Crystal; Symmetry; System; Theory; Result
Pd3In; Pm-3m; -0.75% biaxial strain in the (111) plane; OFR2; average volume per atom 15.6 Å³ per atom
La4S2TeSeH4; C2/m; biaxial ε_∥ = +1.5%, (010) plane; SevenNet-0 (machine-learned potential); average volume per atom 20.0 Å³ per atom
TaScP2; R-3m; -; RPA@r2SCAN; formation energy from the elements -1.11 eV per atom
CoNiS2; P-4m2; -; rev-vdW-DF2; average volume per atom 15.8 Å³ per atom